{"compound": "RbK₃Na₂As₂(112̄0)", "space_group": "P3m1, No. 156", "system": "13.3 Å film", "method": "DFT-LDA", "remark": "doubtful: it includes the strain energy of another functional's geometry", "surface energy γ [J m⁻²]": 0.38}
{"compound": "SrZnOTe(100)", "space_group": "Cmc2₁, No. 36", "system": "8.5 Å film", "method": "MACE-MPA-0+D3(BJ) (machine-learned potential)", "surface energy γ [J m⁻²]": 0.66}
{"compound": "TaCo2B4", "space_group": "Immm", "system": "(100) surface, 7.6 Å film", "method": "optB86b-vdW", "remark": "doubtful: it includes the strain energy of another functional's geometry", "surface energy γ [J m⁻²]": 3.55}
{"compound": "ScHfNi", "space_group": "Pnma", "system": "(001) surface, 15.3 Å film", "method": "mBEEF", "remark": "doubtful: it includes the strain energy of another functional's geometry", "surface energy γ [J m⁻²]": 1.77}
{"compound": "SrCo₂GeP(100)", "space_group": "I4mm, No. 107", "system": "7.5 Å film", "method": "HSE06 hybrid DFT", "remark": "doubtful: it includes the strain energy of another functional's geometry", "surface energy γ [J m⁻²]": 1.41}
{"compound": "Sc₃Au₂Ga₄(001)", "space_group": "C2/m, No. 12", "system": "7.3 Å film", "method": "r2SCAN+SOC", "remark": "doubtful: it includes the strain energy of another functional's geometry", "surface energy γ [J m⁻²]": 1.16}
{"compound": "TiMoC₂(101̄0)", "space_group": "R3̄m, No. 166", "system": "4.4 Å film", "method": "r2SCAN meta-GGA", "surface energy γ [J m⁻²]": 3.51}
{"compound": "SrOs₂O₆(101̄1)", "space_group": "P3̄1m, No. 162", "system": "10.2 Å film", "method": "vdW-DF", "remark": "doubtful: it includes the strain energy of another functional's geometry", "surface energy γ [J m⁻²]": 0.85}